At the MACE-MPA-0+D3(BJ) (machine-learned potential) level, HgZnSe2 in P63mc shows a volume of 26 Å³/atom.
At the MACE-MPA-0 (machine-learned potential) level, InLiCs<sub>2</sub>Br<sub>6</sub> in P4/mmm, tetragonal shows a volume of 38 Å³/atom.
According to r2SCAN+D3(BJ), Al3B5N8 in P3m1 has a volume of 10 Å³/atom.
At the MACE-MPA-0 (machine-learned potential) level, Co<sub>2</sub>RhFe<sub>3</sub> in Pmma, orthorhombic (uniaxially strained by +0.8% along [001]) shows a volume of 12 Å³/atom.